Formula & Space group & Case & Theory & Remark & E_surf [J/m2] \\
\hline
(0001)-oriented Bi16 Se3 surface & R-3m, no. 166 & - & r2SCAN+D4 & - & 0.2 \\
(103)-oriented Be1 Ga2 Te4 surface & I-4, no. 82 & - & r2SCAN+rVV10 & - & 0.6 \\
(001)-oriented Cd7 Sb2 Te4 surface & C2/c, no. 15 & - & r2SCAN+rVV10 & perhaps lowered by a distortion & 0.4 \\
(001)-oriented Cu1 Rb2 Sb1 Se4 surface & I-4, no. 82 & - & r2SCAN meta-GGA & - & 0.3 \\
(110)-oriented Be2 Ni1 Rh1 Ta2 surface & Cmcm, no. 63 & nonmagnetic calculation & r2SCAN meta-GGA & - & 2.5 \\
(001)-oriented orthorhombic palladium monogermanide surface & - & - & r2SCAN meta-GGA & - & 1.1 \\
Hf5Ge3B & P63/mcm & (11-20) surface & r2SCAN meta-GGA & - & 1.9 \\
(10-11)-oriented Al2 Ga1 Rh1 surface & P6_3/mmc, no. 194 & - & r2SCAN meta-GGA & - & 1.2 \\
(11-1)-oriented Ge1 Hg10 S8 Se4 Tc1 surface & Pc, no. 7 & - & r2SCAN+rVV10 & perhaps lowered by a distortion & 0.3 \\
K2SeCl4 & I4/mmm & (213) surface & r2SCAN+rVV10 & - & 0.2 \\
(01-12)-oriented Au1 In1 O2 surface & R-3m, no. 166 & - & r2SCAN+rVV10 & - & 1.0 \\
(10-11)-oriented Cu1 Ni1 Sb2 surface & P-3m1, no. 164 & nonmagnetic calculation & r2SCAN meta-GGA & - & 0.8 \\